With PBEsol, we obtain for Cu_{Ni} in hexagonal NiTe (+0.5% (0001) epitaxial strain, dopant fraction 1/16) a unit-cell parameter a of 3.993 Å, a cell parameter along the c axis of 5.180 Å, an average of the 8 shortest interatomic distances from the doping site of 2.665 Å and a relative change in volume per atom of 0.363 %.
Calculations on orthorhombic ScZrGa₂(110) surface (Pmmm) (4.8 Å thin film) with PBEsol yield a workfunction of 3.95 eV.
Calculations on a (001) film of Co (about 12 Å thick, with Fe for the outermost Co) with WC yield a magnetic moment of 1.97 μB per atom.
With r²SCAN+SOC, we obtain for the (110) surface of SrCu2Sb2 (P4/nmm) (4.5 Å film) a workfunction of 3.94 eV.
Calculations on MgZnO2 (Cmmm) with PBEsol+D3 (remark: doubtful: it includes the strain energy of another functional's geometry) yield a mixing enthalpy with respect to P42/mnm ZnO and P42/mnm MgO of -3.326 meV atom⁻¹.
Calculations on a 2D sheet of WMoS₃Te with TPSS yield a calculated maximum gap around the Fermi energy of 1.469 eV and a calculated energy gap between occupied and unoccupied states of 1.469 eV.
With r²SCAN+D3(BJ), we obtain for vanadium on the Mo site (site 2 of 2) in monoclinic WMoS₂Se₂ (Pm) (sublattice concentration 1/4) (remark: doubtful: the moment doesn't fit the electron count, so bands are partly filled on this k-mesh) a net μ_spin per cell of 0.775 μ_B and a largest local spin magnetic moment μ_spin of 0.368 μ_B.
Calculations on rhombohedral GaB₃Sb₃P (R3m) with PBEsol (remark: doubtful: the k-mesh, or the interpolation on it, may be too coarse) yield a Voigt–Reuss–Hill shear modulus of 63.25 GPa, a VRH Young's modulus of 155.7 GPa, a Poisson's ratio (Hill) of 0.231, an estimated Vickers hardness (empirical correlation) of 9.551 GPa, a polycrystalline P-wave velocity of 5.668 km s⁻¹ and a shear sound speed (polycrystalline) of 3.353 km s⁻¹.
With PBE, we obtain for orthorhombic Cu₂GaAlO₄(001) surface (Pnnm) (7.3 Å thin film) an ionisation energy of 4.61 eV.
With PBEsol, we obtain for Tl3Br2I (P-6m2) a calculated band gap of 1.55 eV.
Calculations on orthorhombic CdHg₂Te₃(010) surface (Imm2) (20.7 Å thin film) with HSE06+D3(BJ) yield a calculated band gap of 0.99 eV.
Calculations on Ni_{Co} in skutterudite CoSb₃ (dopant: Ni, 12.5%) with LDA (remark: doubtful) yield a net μ_spin per cell of 0.000 μ_B and a largest local spin magnetic moment μ_spin of 0.000 μ_B.